crystal; theory; result
Sb adsorbed on free-standing single-layer 2H-MoS2; r2SCAN+rVV10; q at E_F = E_VBM + E_g/2 0.00 e
an adatom of Bi on free-standing monolayer 2H-WS2; dielectric-dependent range-separated hybrid r2SCAN; "q at E_F = E_VBM + E_g/2 0.00 e; highest stable charge state 1 e; minimum stable defect charge q_min 0.00 e"